At the r2SCAN meta-GGA level, SrGa2 (Imma) shows a crystallographic density D_x of 5.37 g/cm^3, a decomposition energy (negative if stable) of 49 meV atom⁻¹, a cohesion energy of 3.04 eV atom⁻¹ and a DOS(E_F) of 0.15 per eV per atom.

According to r2SCAN meta-GGA, SbAsTe3 (No. 156) (temperature: 300, doping: 18) has a conductivity effective mass m_c* at an electron concentration of 10¹⁸ cm⁻³ and 300 K of 0.13 m0, a N_v*K* at 300 K and an electron density of 10¹⁸/cm³ of 14.5, a maximum n-type power factor along the best axis at 300 K (τ = 10 fs) of 48.0 μW/(cm K²), an inertial effective mass at 300 K for hole doping of 10¹⁸ cm⁻³ of 0.25 m0, a hole complexity factor at p = 10¹⁸ cm⁻³ and T = 300 K of 7.9 and a peak thermoelectric power factor (PF) for holes along the most favourable axis at 300 K with a constant relaxation time of 10 fs of 16.7 μW/(cm K²).